RbBrCl (I4/mmm, No. 139) was studied in r2SCAN+SOC, where its valence-band spin splitting equals 0.00 meV, its valence-band spin-splitting constant equals 0.00 eV Å, its SOC-induced conduction-band spin splitting equals 0.00 meV and its conduction band spin splitting parameter αc equals 0.00 eV Å. Within r2SCAN+SOC, C6H16Cl2N2O3 (P21) is found to have a valence-band spin splitting of 4 meV and a SOC-induced conduction-band spin splitting of 0.00 meV. Li₂PtI₆ (R3̄, No. 148) was studied in r2SCAN+SOC, where its valence-band spin splitting equals 0.00 meV, its valence-band spin-splitting constant equals 0.00 eV Å, its SOC-induced conduction-band spin splitting equals 0.00 meV and its conduction band spin splitting parameter αc equals 0.00 eV Å. Within r2SCAN+SOC, RbKLi2Se2 (P4mm) is found to have a valence-band spin splitting of 0.00 meV and a SOC-induced conduction-band spin splitting of 0.00 meV. La(OH)Se (P21/m) was studied in r2SCAN+SOC, where its valence-band spin splitting equals 0.00 meV, its valence-band spin-splitting constant equals 0.00 eV Å, its SOC-induced conduction-band spin splitting equals 0.00 meV and its conduction band spin splitting parameter αc equals 0.00 eV Å. RbPoS₃ (P1̄, No. 2) was studied in r2SCAN+SOC, where its valence-band spin splitting equals 0.00 meV, its valence-band spin-splitting constant equals 0.00 eV Å, its SOC-induced conduction-band spin splitting equals 0.00 meV and its conduction band spin splitting parameter αc equals 0.00 eV Å. RbNaMgO2 (C2/c) was studied in r2SCAN+SOC, where its valence-band spin splitting equals 0.00 meV, its valence-band spin-splitting constant equals 0.00 eV Å, its SOC-induced conduction-band spin splitting equals 0.00 meV and its conduction band spin splitting parameter αc equals 0.00 eV Å. Cs₃InO₃ (P2₁/c, No. 14) was studied in r2SCAN+SOC, where its valence-band spin splitting equals 0.00 meV, its valence-band spin-splitting constant equals 0.00 eV Å, its SOC-induced conduction-band spin splitting equals 0.00 meV and its conduction band spin splitting parameter αc equals 0.00 eV Å. Mg₃Ga₂Br₈ (C2/m, No. 12) was studied in r2SCAN+SOC, where its valence-band spin splitting equals 0.00 meV, its valence-band spin-splitting constant equals 0.00 eV Å, its SOC-induced conduction-band spin splitting equals 0.00 meV and its conduction band spin splitting parameter αc equals 0.00 eV Å. Within r2SCAN+SOC, K2CeSc2S6 (C2/m) is found to have a valence-band spin splitting of 0.00 meV, a valence-band spin-splitting constant of 0.00 eV Å, a SOC-induced conduction-band spin splitting of 0.00 meV and a conduction band spin splitting parameter αc of 0.00 eV Å. α-quartz-type BPO₄ was studied in r2SCAN+SOC, where its valence-band spin splitting equals 0.00 meV and its SOC-induced conduction-band spin splitting equals 0.00 meV. Rb2NaAgBr4 (Imma) was studied in r2SCAN+SOC, where its valence-band spin splitting equals 0.00 meV, its valence-band spin-splitting constant equals 0.00 eV Å, its SOC-induced conduction-band spin splitting equals 0.00 meV and its conduction band spin splitting parameter αc equals 0.00 eV Å. CsBiHgTe₃ (Cmcm, No. 63) was studied in r2SCAN+SOC, where its valence-band spin splitting equals 0.00 meV, its valence-band spin-splitting constant equals 0.00 eV Å, its SOC-induced conduction-band spin splitting equals 0.00 meV and its conduction band spin splitting parameter αc equals 0.00 eV Å. Ba₃Al₂Sb₄ (Pnma, No. 62) was studied in r2SCAN+SOC, where its valence-band spin splitting equals 0.00 meV, its valence-band spin-splitting constant equals 0.00 eV Å, its SOC-induced conduction-band spin splitting equals 0.00 meV and its conduction band spin splitting parameter αc equals 0.00 eV Å. Within r2SCAN+SOC, CsZnI₃ (Cmc2₁, No. 36) is found to have a valence-band spin splitting of 0.00 meV, a SOC-induced conduction-band spin splitting of 0.00 meV and a conduction band spin splitting parameter αc of 0.08 eV Å. Within r2SCAN+SOC, K₂MoO₄ (C2/m, No. 12) is found to have a valence-band spin splitting of 0.00 meV, a valence-band spin-splitting constant of 0.00 eV Å, a SOC-induced conduction-band spin splitting of 0.00 meV and a conduction band spin splitting parameter αc of 0.00 eV Å.